DFT results

* RhPtPd$_{6}$ [P4/mmm], V$_\text{Rh}$[0], pure-element reservoirs, 32-atom supercell: r2SCAN+rVV10 formation energy 1.09 eV
* Pd$_{5}$CuSe$_{8}$ [I$\bar{4}$m2], V$_\text{Pd}$[0] (4-fold site), 28 atoms/cell: r2SCAN+SOC density of states within about 0.4 eV of the Fermi level 0.472 states/eV per atom
* Sc$_{2}$Hf$_{3}$N$_{4}$ [P$\bar{3}$m1], (10$\bar{1}$0) surface plane, slab thickness = 5.5 Å: HSE (remark: doubtful: it includes the strain energy of another functional's geometry) surface energy 2.76 J/m2
* ordered WSi$_{1.5}$Ge$_{0.5}$ [Amm2]: MACE-MPA-0 (machine-learned potential) volume 13.9 Å³/atom
* MoRh$_{7}$ [Fm$\bar{3}$m], V$_\text{Rh}$[0] (next to 12 Rh), Rh-rich limit, 32-atom supercell: N12 (remark: doubtful: it includes the strain energy of another functional's geometry) formation energy 2.32 eV
* La$_{2}$PbI$_{2}$ [R$\bar{3}$m], free-standing 2D crystal, 1L: r2SCAN+rVV10+SOC electron affinity 4.02 eV
* CaCu2As2 [P4/nmm], (100) surface, 8.2 Å film: LDA (remark: doubtful: it includes the strain energy of another functional's geometry) surface energy 1.02 J/m2
* SrMgRh$_{4}$ [F$\bar{4}$3m], V$_\text{Rh}$[0], pure-element reservoirs, 24-atom supercell: GGA-PBEsol formation energy 1.06 eV
* Gd$_{2}$Mo$_{3}$O$_{12}$ [P$\bar{4}$2$_{1}$m]: HSE formation energy -2.54 eV/atom
* MoPt$_{5}$ [P$\bar{6}$2m], V$_\text{Pt}$[0] (next to 2 Mo and 10 Pt), Pt-rich limit, 36-atom supercell: r2SCAN+SOC (remark: doubtful: it includes the strain energy of another functional's geometry) formation energy 0.90 eV
* Ta2Si [I4/mcm], Ru substituting for Ta, 1 in 16: GGA-PBEsol density of states within about 0.4 eV of the Fermi level 0.597 states/eV per atom
* ZrTa$_{4}$Co [P4/mmm]: PBEsol+DMFT largest lasting moment of a d shell in the paramagnet 0.290 μB, largest instantaneous moment of a d shell 1.506 μB, mass enhancement of the quasiparticles 1.094
* Cd$_{2}$AlIn$_{3}$O$_{8}$ [R$\bar{3}$m]: HSE volume 13.0 Å³/atom
* La$_{6}$NiSn$_{2}$ [Fm$\bar{3}$m], (111) surface plane, slab thickness = 5.9 Å: SG4 (remark: doubtful: it includes the strain energy of another functional's geometry) surface energy 0.73 J/m2
* Ba$_{3}$ZnO$_{4}$ [R$\bar{3}$c]: r²SCAN lattice constant a 7.905 Å, lattice constant c 16.53 Å
* Tl2ZrBr6, (001) film, about 12 Å thick (on the ordered crystal's own axes), with I for the outermost Br: LDA ionization energy 6.27 eV
* PdTeI [P4$_{2}$/mmc], Se$_\text{Te}$, 1 out of 8: optPBE-vdW (remark: doubtful) density of states within about 0.4 eV of the Fermi level 0.529 states/eV per atom
* La$_{3}$RuIn [P6$_{3}$/mmc]: GGA-PBEsol lowest optical phonon at the zone centre (negative if imaginary) 13.93 cm⁻¹
* ordered Ir$_{3}$In$_{0.5}$Al$_{0.5}$ [P4/mmm], V$_\text{In}$[0], 32 atoms/cell: GGA-PBEsol density of states within about 0.4 eV of the Fermi level 0.987 states/eV per atom
* SnZnS$_{2}$ [Cm]: rVV10 (remark: doubtful: it relaxed to a cell whose proportions differ from the given one's by over 8%) lowest optical phonon at the zone centre (negative if imaginary) 73.32 cm⁻¹
* Hf$_{2}$TiN$_{2}$ [C2/m]: GGA-PBEsol density of states within about 0.4 eV of the Fermi level 0.447 states/eV per atom
* Tl4InBr5 [I4/m], (100) surface, 5.2 Å film: GGA-PBEsol surface energy 0.13 J/m2
* Rb2NaLaF6 (100) [I4/m, tetragonal], film thickness 9.5 Å: HISS computed smallest direct gap 7.406 eV
* ZrScCo$_{4}$Al$_{2}$ [P4/mmm]: r²SCAN Poisson's ratio (Hill average) 0.276, longitudinal speed of sound in a polycrystal 6.149 km/s, transverse speed of sound in a polycrystal 3.420 km/s, elastic Debye temperature 474.5 K